Computed values

We ran HSE06 on BaP7 in P-1 and found that its calculated E$_{gap}$ is 1.95 eV.
When CoFeO(PO4) in C2/c is calculated with r2SCAN+rVV10, the formation enthalpy is -1.95 eV/atom.